DFT results

Crystal; Space group; System; Functional; Remark; Result
monoclinic Ni2GeSi; P2_1/m; -; DFT (PBEsol); -; electronic DOS in a window of about ±0.2 eV centered on the Fermi energy 0.293 states/eV per atom
tetragonal HfTiN2; P4/mmm; sheared by +3.6% between the [100] and [001] axes; LAK; -; "electronic DOS in a window of about ±0.2 eV centered on the Fermi energy 0.407 states/eV per atom; average electron speed at the Fermi level 7.367 10⁵ m/s; strain energy E_s 6.308 meV/atom; τ_shear 5.271 GPa"
Li2IrZn; F-43m; -; DFT (PBEsol); -; "electronic DOS in a window of about ±0.2 eV centered on the Fermi energy 0.307 states/eV per atom; average electron speed at the Fermi level 6.061 10⁵ m/s; modulus of rigidity (Hill average) 35.11 GPa; Young's modulus (Voigt–Reuss–Hill average) 93.79 GPa; elastic constant C11 110.3 GPa; elastic constant C12 87.47 GPa"
rhombohedral Ag3BO3; R32; under uniaxial strain of +2.4% in the [0001] direction; DFT-LDA; doubtful: the average over energy may be far from the value at the Fermi level itself, and can even change the other way; electronic DOS in a window of about ±0.2 eV centered on the Fermi energy 0.242 states/eV per atom
monoclinic SnWSe4; P2/m; -; optB88-vdW; -; electronic DOS in a window of about ±0.2 eV centered on the Fermi energy 0.343 states/eV per atom
hexagonal Ti2PBr; P-6m2; +2% isotropic strain within the (0001) plane; MS2; -; "electronic DOS in a window of about ±0.2 eV centered on the Fermi energy 0.738 states/eV per atom; average electron speed at the Fermi level 2.081 10⁵ m/s"
tetragonal LaZnSbS; P4/nmm; -; DFT (PBE); -; "electronic DOS in a window of about ±0.2 eV centered on the Fermi energy 0.127 states/eV per atom; modulus of rigidity (Hill average) 12.03 GPa; Young's modulus (Voigt–Reuss–Hill average) 32.58 GPa; elastic constant C11 62.23 GPa; elastic constant C12 41.02 GPa; elastic constant C13 29.89 GPa"
cubic Li2IrCd; F-43m; -; rev-vdW-DF2; -; "electronic DOS in a window of about ±0.2 eV centered on the Fermi energy 0.355 states/eV per atom; average electron speed at the Fermi level 5.258 10⁵ m/s"
orthorhombic Mn2PtPdNi4; Pmmm; -; DFT-LDA; -; "electronic DOS in a window of about ±0.2 eV centered on the Fermi energy 1.115 states/eV per atom; degree of spin polarisation around E_F 14.06 %; largest single-site spin moment (m_max) 3.118 Bohr magnetons"
NbC; P-6m2; on the lattice of WC; DFT (PBE); -; "electronic DOS in a window of about ±0.2 eV centered on the Fermi energy 0.671 states/eV per atom; average electron speed at the Fermi level 4.354 10⁵ m/s"
Sc2AgTiN4; P-6m2; -1.5% biaxial strain in the (0001) plane; DFT (PBE); -; "electronic DOS in a window of about ±0.2 eV centered on the Fermi energy 0.149 states/eV per atom; strain energy E_s 6.084 meV/atom; direction-averaged in-plane stress σ_ip (positive for tension) -4.972 GPa"
Cu2NF; P-4m2; at 5 GPa; DFT-LDA; -; "electronic DOS in a window of about ±0.2 eV centered on the Fermi energy 0.296 states/eV per atom; average electron speed at the Fermi level 3.784 10⁵ m/s"
tetragonal HfNi6Al; P4/mmm; -; DFT (PBE); doubtful; electronic DOS in a window of about ±0.2 eV centered on the Fermi energy 0.621 states/eV per atom
TiMoRh3Co3; P4mm; -; DFT (PBEsol); -; "electronic DOS in a window of about ±0.2 eV centered on the Fermi energy 0.792 states/eV per atom; modulus of rigidity (Hill average) 155.1 GPa; Young's modulus (Voigt–Reuss–Hill average) 391.0 GPa; elastic constant C11 422.0 GPa; elastic constant C12 199.2 GPa; elastic constant C13 197.8 GPa"
C15 HfZn2; Fd-3m; -; DFT (PBEsol); -; electronic DOS in a window of about ±0.2 eV centered on the Fermi energy 1.120 states/eV per atom
rhombohedral Ba2LaRuS6; R-3; under an applied pressure of 1.5 GPa; r2SCAN meta-GGA; doubtful; "electronic DOS in a window of about ±0.2 eV centered on the Fermi energy 0.201 states/eV per atom; degree of spin polarisation around E_F -93.95 %"